Simulation summary

formula & symmetry & case & functional & CBM depth below vacuum [eV] \\
\hline
CaMgSbI & - & sheet & GGA-PBEsol & 3.73 \\
CaMoO4 & I41/amd & (110) surface, 10.4 Å film & HSE & 3.43 \\
Sc5Ga2N7 & C2/m & (100) surface, 9.8 Å film & DFT-LDA & 4.26 \\
trigonal RaAs$_2$O$_6$ & P$\bar{3}$1m & (11$\bar{2}$0) surface, 9.9 Å thick film & r²SCAN & 3.49 \\